Calculated properties

Compound & Symmetry & System & Method & Calculated widest gap near the Fermi level [eV] & Calculated gap between filled and empty levels [eV] \\
\hline
rhombohedral ScInN$_2$ & R-3m, No. 166 & +1.6% biaxial strain in the (0001) plane ({111} of the parent cubic lattice) & HSE & 3.216 & 3.216 \\
rhombohedral Li$_2$TaNbO$_6$ & R3, No. 146 & - & PBE0 & 5.874 & 5.874 \\
triclinic Li$_5$TiP$_3$ & P-1, No. 2 & neutral point defect Li$_{\mathrm{Ti}}$, 36 atoms per supercell & GGA-PBEsol & 1.107 & 0.000 \\
rhombohedral Zn$_2$SSe & R3m, No. 160 & - & HSE06@PBE & 2.578 & 2.578 \\